DFT results

LDA run on MnFe2Ge (F-43m), (1 1 0) facet, 7.9 Å thick film finished: E_vac − EF = 5.0 eV